Computed values

crystal & symmetry & case & functional & remark & result \\
\hline
Ba2Ru3O8 & C2/m & -3.6% biaxial strain in the (001) plane & DFT-PBEsol & - & volume per atom 14.1 Å³ per atom \\
W3Se3S2Te & Cm & sheared by +6.75% between the [100] and [010] axes & r2SCAN+D3(BJ) & - & photon energy at which the absorption coefficient reaches 10 μm⁻¹ 1.793 eV; R(589 nm) 40.12 %; real part of the complex refractive index at 589 nm 4.374; optical constant k at λ = 589 nm 0.584; real part of the complex refractive index at 193 nm 2.043; optical constant k at λ = 193 nm 2.287 \\
Ag5F4I & I4/m & (001)-plane biaxial strain: +2.25% & hybrid DFT (HSE06) & - & calculated minimum direct energy gap 2.281 eV; E_strained − E_unstrained 4.884 meV/atom; half-trace of the in-plane stress tensor (compression negative) 1.994 GPa \\
Mg2Y2O5 & P63/mmc & - & mTASK & - & calculated Eg 5.42 eV \\
Cu5In2Sn & I4/mmm & - & DFT (r2SCAN) & - & E_form 0.15 eV per atom \\
Mn2Fe3Pt2Ni & Pmm2 & P = 9 GPa & SevenNet-0 (machine-learned potential) & not the ground state; doubtful: it relaxed to a cell whose proportions differ from the given one's by over 8% & volume per atom 11.9 Å³ per atom \\
Ni2AgIn2 & P3m1 & - & hybrid DFT (HSE06) & - & elastic stiffness coefficient c33 174.8 GPa; elastic stiffness coefficient c44 30.99 GPa; Poisson's ratio (Voigt–Reuss–Hill average) 0.354; longitudinal sound speed in the polycrystalline material 4.110 km/s; polycrystalline shear wave velocity 1.955 km/s; θD from elastic constants 254.3 K \\
Au2CdGeTe4 & I-42m & - & hybrid DFT (HSE06) & doubtful: it includes the strain energy of another functional's geometry & E_form -0.20 eV per atom \\
SrZnGe2O6 & R-3 & - & DFT (r2SCAN) & - & volume per atom 13.2 Å³ per atom \\
SnGeSe3 & P-31m & - & rev-vdW-DF2 & - & bulk modulus B0 31 GPa \\
PdPt6Sn4 & P3m1 & - & DFT-PBEsol & - & volume per atom 17.6 Å³ per atom \\
Y2TaNbSi2 & P-4m2 & - & DFT-PBEsol & - & lowest ω_opt(Γ) (< 0 if imaginary) 126.5 cm⁻¹ \\
ordered Zn0.5Cd0.5S0.25Se0.75 & P-421m & - & DFT (LDA) & - & hole effective mass mh* harmonically averaged over directions 0.197 m₀ \\
CO2 & Pbcn & P = 4.5 GPa & HSE06+D3 & - & calculated minimum direct energy gap 8.611 eV \\
KHF2 & P63/mmc & on the lattice of TlHF2 & Hartree-Fock & - & Hill shear modulus 3.96 GPa; E_VRH 9.24 GPa; elastic stiffness coefficient c11 8.47 GPa; elastic stiffness coefficient c12 3.08 GPa; elastic stiffness coefficient c13 -0.85 GPa \\
hexagonal LiO & P63/mmc & +1.5% uniaxial strain along [1-100] & DD-r2SCANH & - & photon energy at which the absorption coefficient reaches 10 μm⁻¹ 7.471 eV; R(589 nm) 4.892 %; real part of the complex refractive index at 589 nm 1.568; optical constant k at λ = 589 nm 0.000; real part of the complex refractive index at 193 nm 1.743; optical constant k at λ = 193 nm 0.001 \\
Mg4S2SeTe & P-4m2 & - & DFT-PBEsol & - & volume per atom 25.8 Å³ per atom \\
Co2NiAl2 & R3m & - & PBEsol+SOC & - & density of states N(E) averaged over approximately EF ± 0.2 eV 0.996 states/eV per atom; largest local magnetic moment (spin contribution) 1.050 Bohr magnetons; magnitude of the largest atomic orbital magnetic moment 0.055 Bohr magnetons \\
SrCd4Mg & P4/mmm & - & DFT (r2SCAN) & without LO-TO splitting & highest optical phonon frequency at Γ 199 cm⁻¹ \\
PtNi7 & P-6m2 & (0001) biaxial strain, ε∥ = +2.4%, ε⊥ = 0 & DFT (r2SCAN) & doubtful & E_strained − E_unstrained 18.32 meV/atom \\
C16H11ClO & P1 & (001) biaxial strain, ε∥ = +1%, ε⊥ = 0 & CAM-B3LYP & - & calculated Eg 5.82 eV \\
PtCu5 & P2/m & - & MACE-MPA-0 (machine-learned potential) & - & Hill shear modulus 54.11 GPa; E_VRH 144.8 GPa; Poisson's ratio (Voigt–Reuss–Hill average) 0.338; longitudinal sound speed in the polycrystalline material 4.459 km/s; polycrystalline shear wave velocity 2.206 km/s; θD from elastic constants 315.4 K \\
Ga5H9 & I4mm & P = 0.5 GPa & TASK & - & median of the optical transition energies 6.782 eV \\
Ga4P2AsSb & P3m1 & - & DFT (r2SCAN) & - & E_form -0.36 eV per atom \\